{"formula": "Pd5SbP", "sg": "P4/mmm, #123", "xc": "r2SCAN", "mean Bader basin volume (Pd) [Å³]": 16.0, "mean Bader basin volume (Sb) [Å³]": 18.1, "mean Bader basin volume (P) [Å³]": 12.5}
{"formula": "Mg2Pd3Zn6", "sg": "P-1, #2", "xc": "r2SCAN", "permittivity at 633 nm (ε1)": -11, "permittivity at 633 nm (ε2)": 15}